Computed values

Crystal	Case	Functional	P–C separation at the saddle point for the bond that breaks [Å]	Lower bound for the imaginary normal-mode frequency of the first-order saddle point [cm⁻¹]
clean W(110) surface	reaction PC8H19O3* → C8H18 + PHO3* at a full inhibitor layer of octylphosphonic acid (bound by OctPO3H2 → PC8H18O3* + ½ H2; 5.4 per nm²), surface cell area 1.48 nm²	r2SCAN+rVV10	2.30	1120